[DFT-LDA] Al2CaCu2 (P4/nmm), (100) surface, d_slab = 8.3 Å (remark: doubtful): D(E) averaged from about 0.2 eV below to about 0.2 eV above EF = 0.544 states/eV per atom